monoclinic HfO2 (space group P21/c), Ca on Hf's site next to Nb on Hf's site, charge 0, spin 1/2, about C1 symmetry, nucleus: Ca with 7 O at 2.21 to 2.40 Å, part of the defect, 2.27 Å from the atom with the most spin by DD-PBE0 on HSE06 geometries (remark: this charge is never the stable one; the isotropic part lacks core polarization) -> isotropic ⁴³Ca hyperfine coupling a 0.96 MHz, axial ⁴³Ca hyperfine coupling b (A∥ = a + 2b) -0.49 MHz
gallium nitride, calcium-scandium pair (CaGa–ScGa), charge +1, spin 1, about Cs symmetry, nucleus: Ca with 5 N at 2.20 to 2.92 Å, part of the defect, 2.25 Å from the atom with the most spin by PBEsol on HSE06 geometries (remark: the isotropic part lacks core polarization) -> isotropic ⁴³Ca hyperfine coupling a 3.12 MHz, axial ⁴³Ca hyperfine coupling b (A∥ = a + 2b) -2.56 MHz